## W2MoSi6 (C2/m), +2.4% uniaxial strain along [001]
DFT (PBE) results
longest W–neighbour distance in the first coordination sphere: 2.645 angstrom
average lateral strain: -0.446 %

## TaSi5C6 (P3m1)
PET-OMat-S (machine-learned potential) results
G_VRH: 131.1 GPa
Young's modulus (Voigt–Reuss–Hill average): 323.3 GPa
elastic stiffness coefficient c11: 422.6 GPa
elastic stiffness coefficient c12: 100.3 GPa
elastic stiffness coefficient c13: 75.31 GPa
elastic stiffness coefficient c33: 473.9 GPa

## Ge2ZrNbO6 (#25)
revPBE results
remark: doubtful: it includes the strain energy of another functional's geometry
E_form: -1.89 eV atom⁻¹

## PtInSn (#216)
RPBE results
density of electronic states g(E) within roughly 0.2 eV on either side of the Fermi level: 0.333 states/eV per atom
mean Fermi speed: 10.04 10⁵ m/s